Calculated properties

r²SCAN run on (110)-oriented InNi₂Zr₂ surface (space group P4/mbm), no spin finished: E_surf = 1.9 J/m2
r²SCAN run on (100)-oriented Ru₃Bi₃O₁₁ surface (space group Pn3̄) finished: E_surf = 0.9 J/m2
r2SCAN+rVV10 run on tetragonal CsPb2Cl5 (space group I4/mcm), (101) surface finished: E_surf = 0.3 J/m2
r2SCAN+rVV10 run on (100)-oriented B2 calcium monotelluride surface finished: E_surf = 0.3 J/m2
r²SCAN run on (102)-oriented CuYSb₂ surface (space group P4/nmm) finished: E_surf = 0.7 J/m2
r²SCAN run on (112̄)-oriented Rh₂Ho₅O₁₂ surface (space group C2/m) finished: E_surf = 1.1 J/m2
r²SCAN run on CoP3 (space group Im-3), (310) surface, no spin finished: E_surf = 1.7 J/m2
r2SCAN+rVV10 run on (0001)-oriented Hf₂O surface (space group P3̄1m) finished: E_surf = 2.0 J/m2
r²SCAN run on (110)-oriented bcc wolfram surface finished: E_surf = 3.5 J/m2 [expt.: W (Im-3m): mean surface energy = 2.8 J/m² (crystal-vapor)]
r²SCAN run on (001)-oriented InMoHf₂ surface (space group P4/mmm) finished: E_surf = 1.5 J/m2
GGA-PBEsol run on (001)-oriented Al₅V₂Ge₅ surface (space group Cmcm) finished: E_surf = 1.1 J/m2
r²SCAN run on (102)-oriented ordered Hf₀.₅Ti₀.₅Rh surface (space group P4/mmm) finished: E_surf = 1.7 J/m2
r²SCAN run on BaY2F8 (space group C2/m), (130) surface finished: E_surf = 0.6 J/m2
r2SCAN+rVV10 run on (201)-oriented orthorhombic diantimony triselenide surface (space group Pnma) finished: E_surf = 0.3 J/m2
r²SCAN run on (111)-oriented L12 AlCu₃ surface finished: E_surf = 1.5 J/m2
r²SCAN run on (011)-oriented Ir₃Ru₅ surface (space group Pmm2) finished: E_surf = 3.1 J/m2
r2SCAN+rVV10 run on CsCl-type SrTe (space group Pm-3m), (321) surface finished: E_surf = 0.5 J/m2
r²SCAN run on AgBiPtS2 (space group Cmc21), (100) surface finished: E_surf = 0.4 J/m2
r²SCAN run on (102)-oriented ordered Mg₀.₅Zn₀.₅SnAs₂ surface (space group I4̄) finished: E_surf = 0.7 J/m2
r²SCAN run on CdGa2SnN4 (space group I-42m), (103) surface finished: E_surf = 1.8 J/m2
r²SCAN run on (101̄2)-oriented SnPb₃Zr₅ surface (space group P6₃/mcm) finished: E_surf = 1.4 J/m2
r²SCAN run on (011̄5)-oriented Nb₂ZrC₂ surface (space group R3̄m) finished: E_surf = 2.1 J/m2
r2SCAN+rVV10 run on (102)-oriented ordered AgIn₀.₅Ga₀.₅S₂ surface (space group I4̄) finished: E_surf = 0.6 J/m2
r²SCAN run on (101̄1)-oriented InTh₃C₂ surface (space group P6₃/mmc) finished: E_surf = 1.2 J/m2